Simulation summary

When aqueous-phase [Cr(OH)4(H2O)2]− (octahedral, quartet) is calculated with B3LYP-D4/C-PCM with no outer waters, the shortest bond length from Cr to hydroxide is 1.934 Å, the longest bond length from Cr to hydroxide is 1.967 Å and the bond length from Cr to water is 2.174 Å.